Computed values

* Sc<sub>3</sub>CuAl<sub>3</sub>Si<sub>2</sub> (space group No. 189): r2SCAN meta-GGA resistivity at 300 K of a square wire 8 nm wide in r2SCAN, with any correction for spin-orbit coupling 39.0 μΩ cm, Drude lifetime of the electrons at 300 K in r2SCAN, with any correction for spin-orbit coupling 12.7 fs, phonon-limited resistivity at 77 K by Ziman's formula in r2SCAN, with any correction for spin-orbit coupling 2.83 μΩ cm, plasma energy in r2SCAN, with any correction for spin-orbit coupling 3.61 eV, rise of the phonon-limited resistivity with temperature at 300 K 0.400 % per K, ratio of the highest to the lowest resistivity by direction in r2SCAN, with any correction for spin-orbit coupling 2.06
* Zr<sub>4</sub>BN<sub>2</sub> (space group No. 63): r2SCAN meta-GGA resistivity at 300 K of a square wire 8 nm wide in r2SCAN, with any correction for spin-orbit coupling 57.6 μΩ cm, Drude lifetime of the electrons at 300 K in r2SCAN, with any correction for spin-orbit coupling 12.2 fs, phonon-limited resistivity at 77 K by Ziman's formula in r2SCAN, with any correction for spin-orbit coupling 4.78 μΩ cm, plasma energy in r2SCAN, with any correction for spin-orbit coupling 2.87 eV, rise of the phonon-limited resistivity with temperature at 300 K 0.423 % per K, ratio of the highest to the lowest resistivity by direction in r2SCAN, with any correction for spin-orbit coupling 1.67
* Ti6O (space group P-31c): r2SCAN meta-GGA resistivity at 300 K of a square wire 8 nm wide in r2SCAN, with any correction for spin-orbit coupling 118.5 μΩ cm, Drude lifetime of the electrons at 300 K in r2SCAN, with any correction for spin-orbit coupling 10.9 fs, phonon-limited resistivity at 77 K by Ziman's formula in r2SCAN, with any correction for spin-orbit coupling 12.99 μΩ cm, plasma energy in r2SCAN, with any correction for spin-orbit coupling 2.17 eV, rise of the phonon-limited resistivity with temperature at 300 K 0.375 % per K, ratio of the highest to the lowest resistivity by direction in r2SCAN, with any correction for spin-orbit coupling 1.12
* Sr2PdCd3 (space group Cm), spin-orbit: if heavy: r2SCAN meta-GGA resistivity at 300 K of a square wire 8 nm wide in r2SCAN, with any correction for spin-orbit coupling 31.8 μΩ cm
* Ti4SiC2 (space group Cmcm): r2SCAN meta-GGA resistivity at 300 K of a square wire 8 nm wide in r2SCAN, with any correction for spin-orbit coupling 26.3 μΩ cm, Drude lifetime of the electrons at 300 K in r2SCAN, with any correction for spin-orbit coupling 14.8 fs, phonon-limited resistivity at 77 K by Ziman's formula in r2SCAN, with any correction for spin-orbit coupling 2.13 μΩ cm, plasma energy in r2SCAN, with any correction for spin-orbit coupling 3.29 eV, rise of the phonon-limited resistivity with temperature at 300 K in r2SCAN, with any correction for spin-orbit coupling 0.451 % per K, ratio of the highest to the lowest resistivity by direction in r2SCAN, with any correction for spin-orbit coupling 2.41
* ScRu<sub>2</sub>Al (space group No. 225), spin-orbit: if heavy: r2SCAN meta-GGA resistivity at 300 K of a square wire 8 nm wide in r2SCAN, with any correction for spin-orbit coupling 26.5 μΩ cm
* ScZrN<sub>2</sub> (space group No. 123): r2SCAN meta-GGA resistivity at 300 K of a square wire 8 nm wide in r2SCAN, with any correction for spin-orbit coupling 19.8 μΩ cm, Drude lifetime of the electrons at 300 K in r2SCAN, with any correction for spin-orbit coupling 10.3 fs, phonon-limited resistivity at 77 K by Ziman's formula in r2SCAN, with any correction for spin-orbit coupling 0.56 μΩ cm, plasma energy in r2SCAN, with any correction for spin-orbit coupling 6.65 eV, rise of the phonon-limited resistivity with temperature at 300 K 0.482 % per K, ratio of the highest to the lowest resistivity by direction in r2SCAN, with any correction for spin-orbit coupling 1.09
* YMg<sub>2</sub>In<sub>3</sub> (space group No. 65): r2SCAN meta-GGA resistivity at 300 K of a square wire 8 nm wide in r2SCAN, with any correction for spin-orbit coupling 29.4 μΩ cm, Drude lifetime of the electrons at 300 K in r2SCAN, with any correction for spin-orbit coupling 11.6 fs, phonon-limited resistivity at 77 K by Ziman's formula in r2SCAN, with any correction for spin-orbit coupling 2.59 μΩ cm, plasma energy in r2SCAN, with any correction for spin-orbit coupling 5.57 eV, rise of the phonon-limited resistivity with temperature at 300 K in r2SCAN, with any correction for spin-orbit coupling 0.350 % per K, ratio of the highest to the lowest resistivity by direction in r2SCAN, with any correction for spin-orbit coupling 1.31
* Y3P2Se (space group C2/m), spin-orbit: if heavy: r2SCAN meta-GGA resistivity at 300 K of a square wire 8 nm wide in r2SCAN, with any correction for spin-orbit coupling 42.5 μΩ cm
* Mn5Si3-type Zr5Si3 (space group P63/mcm): r2SCAN meta-GGA resistivity at 300 K of a square wire 8 nm wide in r2SCAN, with any correction for spin-orbit coupling 34.0 μΩ cm, Drude lifetime of the electrons at 300 K 16.2 fs, phonon-limited resistivity at 77 K by Ziman's formula in r2SCAN, with any correction for spin-orbit coupling 5.12 μΩ cm, plasma energy in r2SCAN 2.80 eV, rise of the phonon-limited resistivity with temperature at 300 K in r2SCAN, with any correction for spin-orbit coupling 0.374 % per K, ratio of the highest to the lowest resistivity by direction in r2SCAN, with any correction for spin-orbit coupling 2.03
* ScPdGa (space group No. 62): r2SCAN meta-GGA resistivity at 300 K of a square wire 8 nm wide in r2SCAN, with any correction for spin-orbit coupling 42.6 μΩ cm, Drude lifetime of the electrons at 300 K in r2SCAN, with any correction for spin-orbit coupling 5.8 fs, phonon-limited resistivity at 77 K by Ziman's formula in r2SCAN, with any correction for spin-orbit coupling 8.18 μΩ cm, plasma energy in r2SCAN, with any correction for spin-orbit coupling 4.65 eV, rise of the phonon-limited resistivity with temperature at 300 K 0.346 % per K, ratio of the highest to the lowest resistivity by direction in r2SCAN, with any correction for spin-orbit coupling 1.39
* Ca<sub>3</sub>Mg<sub>4</sub>In<sub>4</sub> (space group No. 71): r2SCAN meta-GGA resistivity at 300 K of a square wire 8 nm wide in r2SCAN, with any correction for spin-orbit coupling 38.5 μΩ cm, Drude lifetime of the electrons at 300 K 10.3 fs, phonon-limited resistivity at 77 K by Ziman's formula in r2SCAN, with any correction for spin-orbit coupling 6.61 μΩ cm, plasma energy in r2SCAN 3.79 eV, rise of the phonon-limited resistivity with temperature at 300 K in r2SCAN, with any correction for spin-orbit coupling 0.349 % per K, ratio of the highest to the lowest resistivity by direction in r2SCAN, with any correction for spin-orbit coupling 1.59
* Sr<sub>2</sub>LaO<sub>3</sub> (space group No. 71): r2SCAN meta-GGA resistivity at 300 K of a square wire 8 nm wide in r2SCAN, with any correction for spin-orbit coupling 48.7 μΩ cm, Drude lifetime of the electrons at 300 K in r2SCAN, with any correction for spin-orbit coupling 8.7 fs, phonon-limited resistivity at 77 K by Ziman's formula in r2SCAN, with any correction for spin-orbit coupling 3.57 μΩ cm, plasma energy in r2SCAN, with any correction for spin-orbit coupling 4.22 eV, rise of the phonon-limited resistivity with temperature at 300 K in r2SCAN, with any correction for spin-orbit coupling 0.389 % per K, ratio of the highest to the lowest resistivity by direction in r2SCAN, with any correction for spin-orbit coupling 1.12
* Ba<sub>3</sub>LaO<sub>4</sub> (space group No. 12): r2SCAN meta-GGA resistivity at 300 K of a square wire 8 nm wide in r2SCAN, with any correction for spin-orbit coupling 58.9 μΩ cm, Drude lifetime of the electrons at 300 K in r2SCAN, with any correction for spin-orbit coupling 11.9 fs, phonon-limited resistivity at 77 K by Ziman's formula in r2SCAN, with any correction for spin-orbit coupling 4.10 μΩ cm, plasma energy in r2SCAN 3.52 eV, rise of the phonon-limited resistivity with temperature at 300 K in r2SCAN, with any correction for spin-orbit coupling 0.385 % per K, ratio of the highest to the lowest resistivity by direction in r2SCAN, with any correction for spin-orbit coupling 1.19
* molybdenum monoarsenide (MoAs) (space group No. 187): r2SCAN meta-GGA resistivity at 300 K of a square wire 8 nm wide in r2SCAN, with any correction for spin-orbit coupling 21.7 μΩ cm, Drude lifetime of the electrons at 300 K in r2SCAN, with any correction for spin-orbit coupling 13.5 fs, phonon-limited resistivity at 77 K by Ziman's formula 1.80 μΩ cm, plasma energy in r2SCAN, with any correction for spin-orbit coupling 4.99 eV, rise of the phonon-limited resistivity with temperature at 300 K in r2SCAN, with any correction for spin-orbit coupling 0.377 % per K, ratio of the highest to the lowest resistivity by direction in r2SCAN, with any correction for spin-orbit coupling 1.34
* Y<sub>3</sub>Se<sub>2</sub>S<sub>2</sub> (space group No. 12): r2SCAN meta-GGA resistivity at 300 K of a square wire 8 nm wide in r2SCAN, with any correction for spin-orbit coupling 59.9 μΩ cm, Drude lifetime of the electrons at 300 K in r2SCAN, with any correction for spin-orbit coupling 10.9 fs, phonon-limited resistivity at 77 K by Ziman's formula in r2SCAN, with any correction for spin-orbit coupling 7.30 μΩ cm, plasma energy in r2SCAN, with any correction for spin-orbit coupling 3.12 eV, rise of the phonon-limited resistivity with temperature at 300 K in r2SCAN, with any correction for spin-orbit coupling 0.363 % per K, ratio of the highest to the lowest resistivity by direction 1.49
* YMgIn (space group No. 189): r2SCAN meta-GGA resistivity at 300 K of a square wire 8 nm wide in r2SCAN, with any correction for spin-orbit coupling 45.4 μΩ cm, Drude lifetime of the electrons at 300 K in r2SCAN, with any correction for spin-orbit coupling 47.3 fs, phonon-limited resistivity at 77 K by Ziman's formula in r2SCAN, with any correction for spin-orbit coupling 6.37 μΩ cm, plasma energy in r2SCAN, with any correction for spin-orbit coupling 1.69 eV, rise of the phonon-limited resistivity with temperature at 300 K in r2SCAN, with any correction for spin-orbit coupling 0.354 % per K, ratio of the highest to the lowest resistivity by direction in r2SCAN, with any correction for spin-orbit coupling 2.99
* Pd<sub>4</sub>As<sub>3</sub>Se<sub>5</sub> (space group No. 146): r2SCAN meta-GGA resistivity at 300 K of a square wire 8 nm wide in r2SCAN, with any correction for spin-orbit coupling 58.1 μΩ cm, Drude lifetime of the electrons at 300 K 12.37 fs, phonon-limited resistivity at 77 K by Ziman's formula in r2SCAN, with any correction for spin-orbit coupling 8.50 μΩ cm, plasma energy in r2SCAN 2.80 eV, rise of the phonon-limited resistivity with temperature at 300 K in r2SCAN, with any correction for spin-orbit coupling 0.357 % per K, ratio of the highest to the lowest resistivity by direction in r2SCAN, with any correction for spin-orbit coupling 1.61
* ZrCuGe<sub>2</sub> (space group No. 129): r2SCAN meta-GGA resistivity at 300 K of a square wire 8 nm wide in r2SCAN, with any correction for spin-orbit coupling 35.7 μΩ cm, Drude lifetime of the electrons at 300 K 9.61 fs, phonon-limited resistivity at 77 K by Ziman's formula in r2SCAN, with any correction for spin-orbit coupling 3.25 μΩ cm, plasma energy in r2SCAN 4.62 eV, rise of the phonon-limited resistivity with temperature at 300 K in r2SCAN, with any correction for spin-orbit coupling 0.368 % per K, ratio of the highest to the lowest resistivity by direction in r2SCAN, with any correction for spin-orbit coupling 2.06
* Sc<sub>2</sub>Mg<sub>2</sub>Rh (space group No. 139): r2SCAN meta-GGA resistivity at 300 K of a square wire 8 nm wide in r2SCAN, with any correction for spin-orbit coupling 24.5 μΩ cm, Drude lifetime of the electrons at 300 K in r2SCAN, with any correction for spin-orbit coupling 17.5 fs, phonon-limited resistivity at 77 K by Ziman's formula in r2SCAN, with any correction for spin-orbit coupling 2.89 μΩ cm, plasma energy in r2SCAN, with any correction for spin-orbit coupling 3.85 eV, rise of the phonon-limited resistivity with temperature at 300 K in r2SCAN, with any correction for spin-orbit coupling 0.365 % per K, ratio of the highest to the lowest resistivity by direction 2.53
* Y3Ru2Cu (space group P4/mmm), spin-orbit: if heavy: r2SCAN meta-GGA resistivity at 300 K of a square wire 8 nm wide in r2SCAN, with any correction for spin-orbit coupling 17.3 μΩ cm
* ScTi<sub>2</sub>Cu<sub>4</sub> (space group No. 139): r2SCAN meta-GGA resistivity at 300 K of a square wire 8 nm wide in r2SCAN, with any correction for spin-orbit coupling 29.4 μΩ cm, Drude lifetime of the electrons at 300 K in r2SCAN, with any correction for spin-orbit coupling 13.3 fs, phonon-limited resistivity at 77 K by Ziman's formula in r2SCAN, with any correction for spin-orbit coupling 3.42 μΩ cm, plasma energy in r2SCAN, with any correction for spin-orbit coupling 3.84 eV, rise of the phonon-limited resistivity with temperature at 300 K in r2SCAN, with any correction for spin-orbit coupling 0.374 % per K, ratio of the highest to the lowest resistivity by direction in r2SCAN, with any correction for spin-orbit coupling 2.39
* La<sub>2</sub>GaGe<sub>2</sub> (space group No. 12): r2SCAN meta-GGA resistivity at 300 K of a square wire 8 nm wide in r2SCAN, with any correction for spin-orbit coupling 148.6 μΩ cm, Drude lifetime of the electrons at 300 K in r2SCAN, with any correction for spin-orbit coupling 16.5 fs, phonon-limited resistivity at 77 K by Ziman's formula in r2SCAN, with any correction for spin-orbit coupling 16.06 μΩ cm, plasma energy in r2SCAN, with any correction for spin-orbit coupling 1.84 eV, rise of the phonon-limited resistivity with temperature at 300 K 0.351 % per K, ratio of the highest to the lowest resistivity by direction in r2SCAN, with any correction for spin-orbit coupling 1.81
* Mg<sub>2</sub>Zr (space group No. 12): r2SCAN meta-GGA resistivity at 300 K of a square wire 8 nm wide in r2SCAN, with any correction for spin-orbit coupling 49.8 μΩ cm, Drude lifetime of the electrons at 300 K in r2SCAN, with any correction for spin-orbit coupling 11.7 fs, phonon-limited resistivity at 77 K by Ziman's formula in r2SCAN, with any correction for spin-orbit coupling 5.92 μΩ cm, plasma energy in r2SCAN, with any correction for spin-orbit coupling 3.38 eV, rise of the phonon-limited resistivity with temperature at 300 K 0.361 % per K, ratio of the highest to the lowest resistivity by direction in r2SCAN, with any correction for spin-orbit coupling 1.21
* AlZr<sub>3</sub>N<sub>2</sub> (space group No. 194): r2SCAN meta-GGA resistivity at 300 K of a square wire 8 nm wide in r2SCAN, with any correction for spin-orbit coupling 83.6 μΩ cm, Drude lifetime of the electrons at 300 K in r2SCAN, with any correction for spin-orbit coupling 10.3 fs, phonon-limited resistivity at 77 K by Ziman's formula 6.22 μΩ cm, plasma energy in r2SCAN, with any correction for spin-orbit coupling 2.72 eV, rise of the phonon-limited resistivity with temperature at 300 K in r2SCAN, with any correction for spin-orbit coupling 0.419 % per K, ratio of the highest to the lowest resistivity by direction in r2SCAN, with any correction for spin-orbit coupling 1.14
* Sc<sub>5</sub>Se<sub>6</sub> (space group No. 12): r2SCAN meta-GGA resistivity at 300 K of a square wire 8 nm wide in r2SCAN, with any correction for spin-orbit coupling 42.6 μΩ cm, Drude lifetime of the electrons at 300 K in r2SCAN, with any correction for spin-orbit coupling 9.1 fs, phonon-limited resistivity at 77 K by Ziman's formula in r2SCAN, with any correction for spin-orbit coupling 5.25 μΩ cm, plasma energy in r2SCAN, with any correction for spin-orbit coupling 3.80 eV, rise of the phonon-limited resistivity with temperature at 300 K in r2SCAN, with any correction for spin-orbit coupling 0.367 % per K, ratio of the highest to the lowest resistivity by direction 1.79
* Zr5In2C3 (space group R-3m): r2SCAN meta-GGA resistivity at 300 K of a square wire 8 nm wide in r2SCAN, with any correction for spin-orbit coupling 24.5 μΩ cm, Drude lifetime of the electrons at 300 K in r2SCAN, with any correction for spin-orbit coupling 20.6 fs, phonon-limited resistivity at 77 K by Ziman's formula in r2SCAN, with any correction for spin-orbit coupling 2.51 μΩ cm, plasma energy in r2SCAN, with any correction for spin-orbit coupling 3.55 eV, rise of the phonon-limited resistivity with temperature at 300 K in r2SCAN, with any correction for spin-orbit coupling 0.400 % per K, ratio of the highest to the lowest resistivity by direction 8.62
* Sc2MgO (space group R-3m): r2SCAN meta-GGA resistivity at 300 K of a square wire 8 nm wide in r2SCAN, with any correction for spin-orbit coupling 66.3 μΩ cm, Drude lifetime of the electrons at 300 K in r2SCAN, with any correction for spin-orbit coupling 10.3 fs, phonon-limited resistivity at 77 K by Ziman's formula in r2SCAN, with any correction for spin-orbit coupling 4.56 μΩ cm, plasma energy in r2SCAN, with any correction for spin-orbit coupling 3.09 eV, rise of the phonon-limited resistivity with temperature at 300 K in r2SCAN, with any correction for spin-orbit coupling 0.406 % per K, ratio of the highest to the lowest resistivity by direction in r2SCAN, with any correction for spin-orbit coupling 1.29
* AlB2-type titanium diboride: r2SCAN meta-GGA resistivity at 300 K of a square wire 8 nm wide in r2SCAN, with any correction for spin-orbit coupling 30.1 μΩ cm, Drude lifetime of the electrons at 300 K in r2SCAN, with any correction for spin-orbit coupling 51.6 fs, phonon-limited resistivity at 77 K by Ziman's formula in r2SCAN, with any correction for spin-orbit coupling 0.18 μΩ cm, plasma energy in r2SCAN, with any correction for spin-orbit coupling 3.76 eV, rise of the phonon-limited resistivity with temperature at 300 K in r2SCAN, with any correction for spin-orbit coupling 0.551 % per K, ratio of the highest to the lowest resistivity by direction 1.28
* titanium monoarsenide (TiAs) (space group No. 194): r2SCAN meta-GGA resistivity at 300 K of a square wire 8 nm wide in r2SCAN, with any correction for spin-orbit coupling 53.4 μΩ cm, Drude lifetime of the electrons at 300 K in r2SCAN, with any correction for spin-orbit coupling 20.1 fs, phonon-limited resistivity at 77 K by Ziman's formula 3.94 μΩ cm, plasma energy in r2SCAN, with any correction for spin-orbit coupling 2.58 eV, rise of the phonon-limited resistivity with temperature at 300 K in r2SCAN, with any correction for spin-orbit coupling 0.386 % per K, ratio of the highest to the lowest resistivity by direction in r2SCAN, with any correction for spin-orbit coupling 1.39
* ScMg<sub>8</sub> (space group No. 63), spin-orbit: if heavy: r2SCAN meta-GGA resistivity at 300 K of a square wire 8 nm wide in r2SCAN, with any correction for spin-orbit coupling 31.9 μΩ cm
* TaTeS (space group P21/m): the Boltzmann equation for a metal (on r2SCAN's electron-phonon coupling, with PBEsol's spin-orbit correction) resistivity at 300 K of a square wire 8 nm wide in r2SCAN, with any correction for spin-orbit coupling 76.3 μΩ cm, Drude lifetime of the electrons at 300 K in r2SCAN, with any correction for spin-orbit coupling 5.0 fs, ratio of the highest to the lowest resistivity by direction in r2SCAN, with any correction for spin-orbit coupling 16.63, phonon-limited resistivity at 300 K along the best direction in r2SCAN, with any correction for spin-orbit coupling 69.43 μΩ cm